{"compound": "Ba2LiScO4", "space_group": "P4/mmm", "system": "-0.5% biaxial strain in the (001) plane", "method": "rigid-ion Morse (force field)", "strain energy Es [meV/atom]": 0.406, "average in-plane stress (σxx + σyy)/2 (tensile > 0) [GPa]": -0.724}
{"compound": "rhombohedral ordered Cd₀.₅Zn₀.₅O", "space_group": "R3m", "system": "uniaxially strained by +2% along [0001]", "method": "PBE", "strain energy Es [meV/atom]": 2.425, "longitudinal stress in uniaxial tension (+) or compression (−) [GPa]": 2.802}
{"compound": "tetragonal Ba₂ZrTiO₆", "space_group": "P4/mmm", "system": "(100) in-plane biaxial strain of -0.8%", "method": "PBEsol", "strain energy Es [meV/atom]": 2.005, "average in-plane stress (σxx + σyy)/2 (tensile > 0) [GPa]": -2.865}
{"compound": "rhombohedral ordered Ga₀.₂Al₀.₈As", "space_group": "R3m", "system": "(0001) in-plane biaxial strain of +1.2%", "method": "GFN1-xTB (tight binding)", "strain energy Es [meV/atom]": 2.466, "average in-plane stress (σxx + σyy)/2 (tensile > 0) [GPa]": 1.456}
{"compound": "K2ClBr", "space_group": "R-3m", "system": "-1.5% uniaxial strain along [11-20]", "method": "PBE", "strain energy Es [meV/atom]": 0.643, "longitudinal stress in uniaxial tension (+) or compression (−) [GPa]": -0.272}
{"compound": "tetragonal Zr₂GeSiO₈", "space_group": "I4̄", "system": "uniaxially strained by -1.2% along [110]", "method": "rigid-ion Morse (force field)", "strain energy Es [meV/atom]": 1.710, "longitudinal stress in uniaxial tension (+) or compression (−) [GPa]": -4.491}
{"compound": "alpha-quartz SiO₂", "space_group": "P3₁21", "system": "(0001) in-plane biaxial strain of -1.5%", "method": "non-SCC DFTB (tight binding)", "strain energy Es [meV/atom]": 1.357, "average in-plane stress (σxx + σyy)/2 (tensile > 0) [GPa]": -1.218}
{"compound": "GeBi2Sb2Te7", "space_group": "P-3m1", "system": "-3.6% biaxial strain in the (0001) plane", "method": "LDA", "strain energy Es [meV/atom]": 20.68, "average in-plane stress (σxx + σyy)/2 (tensile > 0) [GPa]": -3.082}
{"compound": "monoclinic Ti₂VCN₂", "space_group": "C2/m", "system": "(100) in-plane biaxial strain of -1.5%", "method": "GFN1-xTB (tight binding)", "strain energy Es [meV/atom]": 4.898, "average in-plane stress (σxx + σyy)/2 (tensile > 0) [GPa]": -6.511}
{"compound": "Co2Cu", "space_group": "P-3m1", "system": "+3% biaxial strain in the (0001) plane, other dimensions held", "method": "PET-OMat-S (machine-learned potential)", "strain energy Es [meV/atom]": 25.08, "average in-plane stress (σxx + σyy)/2 (tensile > 0) [GPa]": 11.11}
{"compound": "monoclinic In₄N₂PSb", "space_group": "Cm", "system": "(001) in-plane biaxial strain of +2%", "method": "PET-OMat-S (machine-learned potential)", "strain energy Es [meV/atom]": 4.514, "average in-plane stress (σxx + σyy)/2 (tensile > 0) [GPa]": 1.565}
{"compound": "rhombohedral Zn₂Sc₃AlO₈", "space_group": "R3̄m", "system": "(0001) in-plane biaxial strain of +1%", "method": "PBEsol", "strain energy Es [meV/atom]": 2.117, "average in-plane stress (σxx + σyy)/2 (tensile > 0) [GPa]": 3.259}
{"compound": "monoclinic Co₃Pt₂Ni₃", "space_group": "Pm", "system": "uniaxially strained by +1.5% along [010]", "method": "SevenNet-0 (machine-learned potential)", "strain energy Es [meV/atom]": 1.811, "longitudinal stress in uniaxial tension (+) or compression (−) [GPa]": 3.013}
{"compound": "monoclinic HfZrTiSiO₈", "space_group": "P2", "system": "(100) in-plane biaxial strain of -2%", "method": "LDA", "strain energy Es [meV/atom]": 6.486, "average in-plane stress (σxx + σyy)/2 (tensile > 0) [GPa]": -4.499}
{"compound": "monoclinic Si₁₁C", "space_group": "Pm", "system": "(001) in-plane biaxial strain of -0.5%", "method": "Tersoff (force field)", "strain energy Es [meV/atom]": 0.704, "average in-plane stress (σxx + σyy)/2 (tensile > 0) [GPa]": -1.215}
{"compound": "tetragonal ordered InP₀.₅As₀.₅", "space_group": "P4̄m2", "system": "under biaxial strain of +2% in the (100) plane, other dimensions fixed", "method": "PET-OMat-S (machine-learned potential)", "strain energy Es [meV/atom]": 8.525, "average in-plane stress (σxx + σyy)/2 (tensile > 0) [GPa]": 2.317}